{"formula": "Sr2TiVO6", "sg": "Fm-3m, No. 225", "xc": "r2SCAN", "density [g/cm³]": 5.29, "energy above competing phases [meV/atom]": 11, "cohesive energy [eV/atom]": 6.23, "states at Fermi level [per eV per atom]": 0.25}
{"formula": "Li2VIO7", "sg": "P-1, No. 2", "xc": "r²SCAN+U", "density [g/cm³]": 4.19, "energy above competing phases [meV/atom]": 42}
{"formula": "MnPtBe", "sg": "P-62m, No. 189", "xc": "r2SCAN", "density [g/cm³]": 11.23, "energy above competing phases [meV/atom]": 38, "cohesive energy [eV/atom]": 4.83, "states at Fermi level [per eV per atom]": 0.35}
{"formula": "TlVMoBr6", "sg": "Cm", "xc": "r²SCAN+U+rVV10", "density [g/cm³]": 4.83, "energy above competing phases [meV/atom]": 40}
{"formula": "NaCrTe", "sg": "P4/nmm, No. 129", "xc": "r²SCAN+rVV10", "density [g/cm³]": 4.66, "energy above competing phases [meV/atom]": 139, "cohesive energy [eV/atom]": 3.03}
{"formula": "nickel(III) oxyhydroxide (NiO(OH))", "sg": "Cm, No. 8", "xc": "r²SCAN+U", "density [g/cm³]": 4.64, "energy above competing phases [meV/atom]": 40, "experiment": "NiO(OH) (β): density 4.62 g/cm³ (powder, X-ray diffraction)"}
{"formula": "Cs2LiCoCl6", "sg": "R-3m, No. 166", "xc": "r²SCAN+rVV10", "density [g/cm³]": 3.65, "energy above competing phases [meV/atom]": 21, "cohesive energy [eV/atom]": 3.39}
{"formula": "TiSbI3Cl4", "sg": "P-3", "xc": "r²SCAN+D4", "density [g/cm³]": 3.44, "energy above competing phases [meV/atom]": 15}